Task: estimate the rev-vdW-DF2 result for adsorbed CH$_{2}$C(O)CHC(CH$_{2}$)O on Ru(0001).
Answer: q$_{ads}$ (Bader) -1.08 e, ΔΦ$_{ads}$ at an area of 1.02 nm² per adsorbate -0.38 eV and harmonic ν$_{max}$ of the adsorbate 3098 cm⁻¹